At the DFT-PBE level, the (100) surface of zirconium(IV) oxide (space group Pca2₁, No. 29) (7.8 Å slab) (remark: doubtful: it includes the strain energy of another functional's geometry) shows a surface energy of 1.07 J/m2. In experiments on ZrO2 (amorphous), the mean surface energy is 0.5 J/m² (surface in air, drop solution calorimetry).